HSE06 hybrid DFT gives a phosphorus substitutional on oxygen in bixbyite In2O3 (charge +2, spin 1/2, about C1 symmetry, nucleus: In with 5 O at 2.09 to 2.22 Å and 1 P at 2.64 Å, 2.64 Å from the atom with the most spin) (remark: this charge is never the stable one; the isotropic part lacks core polarization) a ¹¹⁵In isotropic hyperfine constant of 46.0 MHz and an anisotropic ¹¹⁵In hyperfine interaction constant b (A∥ = a + 2b) of 14.5 MHz.